DFT results

When a ruthenium atom occupying a magnesium lattice site in cubic ordered Mg0.75Cd0.25Te (P-43m, No. 215) (atomically ordered alloy) is calculated with r²SCAN+rVV10 (remark: this charge state isn't settled), the d_min(Ru–Te), q = 0 is 2.72 Å and the ruthenium displacement from the lattice site in the 0 charge state is 0.00 Å.